{"compound": "otherwise H-terminated Si(001)-2×1", "system": "band of the wag of BH2 bonded to two Si (one mode per cell) at the reacting site after the step B2H6(g) → BH3* + BH3(g) (at the two atoms of one dimer (bare Si and bare Si)), 2.4 nm² cell", "method": "r2SCAN+rVV10", "remark": "not checked against measurements; this method's intensities are noisy on Si and Ge, and weak ones by twofold or more; the product may have lower forms", "surface-normal component of the infrared intensity per cell [km/mol]": 2.8}
{"compound": "α-cristobalite SiO2(101) surface with 4.9 single silanol groups per nm²", "system": "band of the bend of OH bonded to Hf and Si (mixed with the Si-O stretch of OH bonded to Si; motion of the slab's own bonds; one mode per cell) at the reacting site after the step O-H* + Hf(OMe)4 → O-Hf(OMe)3* + MeOH, 1.6 nm² cell", "method": "r2SCAN+rVV10", "remark": "not checked against measurements; the product may have lower forms", "surface-normal component of the infrared intensity per cell [km/mol]": 110}